Formula, Case, Method, Remark, Result
amorphous HfO2 with 6.7 OH per nm², "HfCl4 adsorbed on a full inhibitor layer of pivalic acid (bound by tBuCOOH + OH* → C5H9O2* + H2O; 3.3 per nm²), 1.19 nm² cell, gas at 10 Pa", transition-state theory on optB88-vdW//r²SCAN+rVV10, not checked against measurements; it binds more strongly between the inhibitors; one patch of a glass that a learned potential made; rates may be too high at low temperature; with estimated vibrations, "base-10 logarithm of the equilibrium fractional coverage of the intact adsorbate at 250 °C, without reactions -7.7"
TiN(111) fully covered by NH groups sitting where the next N atoms would be, "reaction N-H* + RuCp2 → N-Ru(C5H5)* + CpH (RuCp2 = bis(cyclopentadienyl)ruthenium), 0.93 nm² supercell", r²SCAN+rVV10, -, "Ru-N distance of the bond formed in the reaction, in the product geometry 2.06 Å"
a-SiO₂ (4.1 OH/nm²), "reaction [C2H3O2]* + RuCpEt(CO)2 → [C2H3O2]Ru(C5H5)Et(CO)* + CO (RuCpEt(CO)2 = dicarbonyl(cyclopentadienyl)(ethyl)ruthenium) at a full inhibitor layer of acetic acid (bound by AcOH + OH* → C2H3O2* + H2O; 3.4 per nm²), 1.45 nm² supercell", optB88-vdW//r²SCAN+rVV10, not checked against measurements; an unconfirmed saddle; one patch of a glass that a learned potential made; the slab has a lower form, E_TS relative to the separated reactants 1.46 eV; transition-state energy relative to the adsorbed state 2.41 eV
bare ruthenium(0001), "reaction TiBr4 → TiBr4* (between the inhibitors) at a full inhibitor layer of (dimethylamino)trimethylsilane (bound by SiMe3(NMe2) → SiC5H14N* + ½ H2; 1.9 per nm²), 1.57 nm² supercell", optB88-vdW//r²SCAN+rVV10, "not checked against measurements; other bonds change too; the inhibitors move aside, over an unknown barrier", ΔE_r for forming the adsorbed products from the non-interacting reactants -2.26 eV
bare tungsten(110), "MoCl5 adsorbed on a full inhibitor layer of acetone (bound by acetone → C3H5O* + ½ H2; 4.7 per nm²), 1.48 nm² supercell", transition-state theory on r²SCAN+rVV10, "not checked against measurements; each molecule is taken to wait as the bound ion; the adsorbed precursor is ionized, so this holds only at about one per cell; with estimated vibrations", Arrhenius activation energy for molecular desorption (400 °C) 1.80 eV; log10 of the prefactor of molecular desorption in s⁻¹ at 400 °C 16.8; log10 k_des (k_des in s⁻¹) for desorption of the intact molecule at 250 °C -0.6; log10 k_des (k_des in s⁻¹) for desorption of the intact molecule at 400 °C 3.3; log10 k_des (k_des in s⁻¹) for desorption of the intact molecule at 550 °C 5.8
bare copper(111), "reaction Ru(chd)(CO)3 → Ru(CO)3* + chd* (Ru(chd)(CO)3 = tricarbonyl(1,3-cyclohexadiene)ruthenium) at a full inhibitor layer of acetylacetone (enol) (bound by Hacac → C5H7O2* + ½ H2; 2.7 per nm²), 1.48 nm² slab cell, gas phase at 10 Pa", transition-state theory on rev-vdW-DF2//r²SCAN+rVV10, "not checked against measurements; a by-product's leaving isn't counted; from a constrained structure, not a true saddle; the inhibitors move aside, over an unknown barrier; the product can fall back, so it assumes a further step that takes 1 s; with estimated vibrations", "common logarithm of the net per-site reaction rate in s⁻¹ at 150 °C, competition from other reactions ignored -9.0; common logarithm of the net per-site reaction rate in s⁻¹ at 250 °C, competition from other reactions ignored -9.7; common logarithm of the net per-site reaction rate in s⁻¹ at 350 °C, competition from other reactions ignored -10.2"
(2×1)-O/Mo(110) with 1/2 ML of O at 3-fold sites, "reaction Ru(dmbd)(CO)3 → C9H9O3Ru* + H* (by C-H scission, on the surface's metal atoms; Ru(dmbd)(CO)3 = tricarbonyl(2,3-dimethylbutadiene)ruthenium), 1.12 nm² slab cell, gas phase at 10 Pa", transition-state theory on rev-vdW-DF2//r²SCAN+rVV10, this method missed its lab check on sticking probabilities, common logarithm of the rate coefficient for the reverse process (per second) at 250 °C 9.3; log10 of the reaction probability per surface collision at 250 °C -5.1